rhombohedral AgAuMgSr in R3m was studied in HSE06 (remark: doubtful: it includes the strain energy of another functional's geometry), where its formation energy per atom equals -0.45 eV per atom. Within PBEsol, SrCuAs in P-6m2 is found to have a formation energy per atom of -0.79 eV per atom. Within PBEsol, orthorhombic Pd$_{2}$MoGe$_{3}$ in Pmc2$_{1}$ is found to have a formation energy per atom of -0.41 eV per atom. Within MS2, rhombohedral ZrBiLaSrO$_{6}$ in R3 (remark: doubtful: it includes the strain energy of another functional's geometry) is found to have a formation energy per atom of -2.80 eV per atom. Within r2SCAN, tetragonal TiSiSb in P4/nmm is found to have a formation energy per atom of -0.48 eV per atom. Within SevenNet-l3i5 (machine-learned potential), tetragonal Ni$_{6}$GeTe$_{2}$ in I4mm is found to have a formation energy per atom of -0.23 eV per atom. orthorhombic Sn$_{5}$AlZn$_{6}$Zr$_{4}$ in Fmmm was studied in r2SCAN, where its formation energy per atom equals -0.27 eV per atom. Ba4Ir3RhSb4F4 in I-42m was studied in r2SCAN, where its formation energy per atom equals -1.99 eV per atom. rhombohedral Ni$_{3}$Fe$_{2}$Mn$_{2}$ in R3m was studied in optPBE-vdW (remark: doubtful: it includes the strain energy of another functional's geometry), where its formation energy per atom equals 0.12 eV per atom. ScMnPt2 in I4/mmm was studied in TM (remark: doubtful: it includes the strain energy of another functional's geometry), where its formation energy per atom equals -0.77 eV per atom. Within MACE-MPA-0 (machine-learned potential), tetragonal Al$_{3}$Co$_{8}$B in P422 is found to have a formation energy per atom of -0.01 eV per atom. Mg2GaIn3O8 in R3m was studied in LDA (remark: doubtful: it includes the strain energy of another functional's geometry), where its formation energy per atom equals -2.21 eV per atom. monoclinic GaY$_{5}$Ge$_{3}$ in Cm was studied in MACE-MPA-0 (machine-learned potential), where its formation energy per atom equals -0.79 eV per atom. monoclinic Ti$_{3}$Zr$_{2}$Ge$_{4}$ in P2$_{1}$/c was studied in HSE06 (remark: doubtful: it includes the strain energy of another functional's geometry), where its formation energy per atom equals -0.92 eV per atom. monoclinic ordered Al$_{0.25}$In$_{0.5}$Ga$_{0.25}$P$_{0.25}$As$_{0.75}$ in Cm was studied in r2SCAN, where its formation energy per atom equals -0.44 eV per atom. tetragonal Al$_{2}$PdPtLa in P4/nmm was studied in r2SCAN+SOC, where its formation energy per atom equals -1.07 eV per atom.